First-principles data

When a neutral Nb-site vacancy (v_Nb) (site 2 of 4) in orthorhombic VNb4C2N3 (Amm2) (relative to the pure elements, supercell of 50 atoms) is calculated with PBEsol, the ΔE_f is 3.33 eV.